PBEsol ΔSCF on r²SCAN geometries gives Ag on Hf's site in HfZrO4 (Pc) (polar orthorhombic phase, Hf and Zr in alternate (001) planes, charge -3, atom: Zr with 7 O at 1.99 to 2.35 Å, 3.6 Å from the defect) (remark: such values missed their lab check, which had only other elements) a core-level Zr 3d binding-energy shift (relative to the perfect crystal) of -0.69 eV. HSE06 ΔSCF on r²SCAN geometries predicts that Si incorporated on the Zr sublattice paired with N incorporated on the O sublattice in m-ZrO2 (charge -1, on the O site with 4 Zr at 2.15 to 2.27 Å, atom: Zr with 6 O at 2.09 to 2.24 Å and 1 N at 2.28 Å, 2.3 Å from the defect) (remark: such values missed their lab check, which had only other elements) has a core-level Zr 3d binding-energy shift (relative to the perfect crystal) of -0.46 eV. r²SCAN ΔSCF on HSE06 geometries predicts that a Zr atom (bonded to 7 O at 2.03 to 2.50 Å; 3.0 Å from the defect's centre; 3.6 Å into the orthorhombic Hf0.5Zr0.5O2 from the interface) at interstitial H (charge +1; 4.0 Å into the orthorhombic Hf0.5Zr0.5O2 from the interface) in a stack of orthorhombic-phase (100) Hf0.5Zr0.5O2 on top of a-SiO2 (remark: atoms' shifts narrowly missed their lab check; one small model of the interface; the alloy is an ordered stand-in) has a core-level Zr 3d binding-energy shift (relative to the mean line inside the orthorhombic Hf0.5Zr0.5O2 without the defect) of 0.07 eV. PBEsol ΔSCF on r²SCAN geometries gives Zr on Si's site next to interstitial H in α-quartz SiO2 (P3221) (charge -1, atom: Zr with 1 H at 1.92 Å and 4 O at 1.96 to 2.00 Å, part of the defect) (remark: such values missed their lab check, which had only other elements) a core-level Zr 3d binding-energy shift (relative to Zr on Si's site at charge 0) of -1.71 eV. r²SCAN ΔSCF on HSE06 geometries predicts that a Zr atom (bonded to 6 O at 1.97 to 2.82 Å; 5.2 Å into the amorphous ZrO2 from the interface) in a stack of all-amorphous ZrO2-on-SiO2 stack (remark: atoms' shifts narrowly missed their lab check; one small model of the interface) has a core-level Zr 3d binding-energy shift (relative to the mean line inside the amorphous ZrO2) of -0.29 eV.